Formula, Symmetry, System, Theory, Remark, Defect formation energy [eV]
SrZn₃Ga₉, P1̄, "point defect V_Ga⁰ (next to 8 Ga, 2 Sr and 2 Zn), relative to the pure elements, supercell of 26 atoms", DFT-r2SCAN, doubtful: it includes the strain energy of another functional's geometry, 0.04
GeSi₅, P2, "point defect V_Si⁰ (site 5 of 5), germanium-rich, 48 atoms/cell", DFT-PBEsol, -, 3.30
ordered Ga₀.₈Al₀.₂Sb, I4̄, "point defect Al_Sb⁰ (next to 4 Ga), relative to the pure elements, supercell of 30 atoms", DFT-r2SCAN, doubtful, 1.78
Zr5NbC6, C2/m, "neutral B interstitial, 36-atom cell, from the pure elements", DFT-r2SCAN, -, 2.42
MgPb₄S₅, Immm, "point defect V_S⁰ (site 3 of 3), relative to the pure elements, supercell of 30 atoms", DFT-HSE06, doubtful: it includes the strain energy of another functional's geometry, 2.13
HgZnSeTe, P3m1, "neutral Hg-on-Zn antisite (next to 4 Te), 32-atom cell, from the pure elements", DFT-r2SCAN, -, 0.85
Sr₂Ag₃Zn₄Sn, P4̄m2, "point defect V_Ag⁰ (4-fold site), relative to the pure elements, supercell of 30 atoms", DFT-r2SCAN, -, 0.51
MnPdP, P4/nmm, "point defect V_Pd⁰, relative to the pure elements, supercell of 24 atoms", rVV10, doubtful: it includes the strain energy of another functional's geometry, 0.82
Ba₂AuZn₃, Fmmm, "point defect V_Ba⁰ (next to 2 Au and 10 Zn), relative to the pure elements, supercell of 36 atoms", DFT-HSE06, doubtful: it includes the strain energy of another functional's geometry, 2.32
SrRh₄Si₃, P4/mmm, "point defect V_Si⁰ (8-fold site), relative to the pure elements, supercell of 32 atoms", DFT-PBEsol, -, 5.38
Cs₂MgI₄, I4/mmm, "point defect V_I⁰ (next to 2 Mg), relative to the pure elements, supercell of 35 atoms", PET-OMat-S (machine-learned potential), -, 2.02
LaAg9Zn3, P-1, "neutral Zn-on-Ag antisite (14-fold site), 26-atom cell, from the pure elements", DFT-r2SCAN, -, 0.07
MgHf₄In₅, P4/mmm, "point defect Oᵢ⁰, relative to the pure elements, supercell of 40 atoms", DFT-r2SCAN, -, -3.87
Au₆InSn₃, Cmc2₁, "point defect V_Sn⁰ (5-fold site), relative to the pure elements, supercell of 40 atoms", DFT-HSE06, doubtful: it includes the strain energy of another functional's geometry, 0.63
Ba₂CdH₆, I4/mmm, "point defect Cd_Ba⁰, relative to the pure elements, supercell of 36 atoms", mBEEF, doubtful: it includes the strain energy of another functional's geometry, 2.80
Ta₃Fe, Pm3̄n, "point defect Ta_Fe⁰, iron-rich, 32 atoms/cell", PET-OMat-S (machine-learned potential), -, 0.63